Computed values

Task: estimate the r2SCAN+D3(BJ) result for Y2SH4 in R-3m, #166 (remark: without LO-TO splitting).
Answer: highest phonon wavenumber at q = 0 (without LO–TO splitting) 1283 cm⁻¹